Computed values

Within HSE, C5H7NO5S in P2_1/c is found to have a computed VBM–CBM gap of 6.10 eV.

LiBaTmCl6 in P-31c was studied in HSE (remark: 4f levels left out), where its computed VBM–CBM gap equals 6.93 eV.

Within HSE, BeC4O4·4H2O in Cmcm is found to have a computed VBM–CBM gap of 4.61 eV.

Am2AlH7 in C2/c was studied in HSE, where its computed VBM–CBM gap equals 0.85 eV.